Task: estimate the HSE06 ΔSCF on r²SCAN+rVV10 geometries result for an O atom (in C2H4O; bonded to C, and to Si of the surface) of reacted MeCHO (turned into C3H7O (with CH3 from the slab, on Si)) on amorphous SiO2 with 4.1 Si-CH3 per nm² (coverage 0.69 per nm²) (remark: its lab check passed, but had no case like this; one small patch, and a learned potential made the glass; other products may be lower).
Answer: O 1s binding energy (referenced to the vacuum level of the adsorbate-free surface, calibrated to one measured line) 536.77 eV and binding energy offset of the oxygen 1s photoemission peak from the substrate's own peak -0.50 eV

Q: What does r²SCAN ΔSCF on r²SCAN+rVV10 geometries give for a surface O atom (bonded to H and Al, and to S of the adsorbate; 0.5 Å below the adsorbate-free surface's top heavy atom) beside adsorbed atomic S on amorphous Al2O3 bearing 7.2 OH groups per square nanometer (coverage 0.90 per nm²) (remark: its lab check passed, but had no case like this; one small patch, and a learned potential made the glass; the surface is metastable, as it has a lower form; at best metastable, as a reacted form is lower)?
A: The O 1s binding energy (referenced to the vacuum level of the adsorbate-free surface, calibrated to one measured line) is 538.79 eV, the binding energy offset of the oxygen 1s photoemission peak from the substrate's own peak is 2.76 eV, the initial-state component of the O 1s binding energy shift with respect to the substrate line is 2.32 eV and the final-state term of ΔEB(O 1s) relative to the substrate peak is 0.44 eV.

Task: estimate the HSE06 ΔSCF on r²SCAN+rVV10 geometries result for a surface O atom (bonded to 3 Hf, and to Al of the adsorbate; 1.3 Å below the adsorbate-free surface's top heavy atom) beside intact adsorbed AlMe3 on hydroxylated monoclinic HfO2 (-111) facet with 2.3 terminal OH and 2.3 μ-OH groups per nm² (coverage 0.76 per nm²) (remark: its lab check passed, but had no case like this).
Answer: O 1s binding energy (referenced to the vacuum level of the adsorbate-free surface, calibrated to one measured line) 535.24 eV and binding energy offset of the oxygen 1s photoemission peak from the substrate's own peak 0.05 eV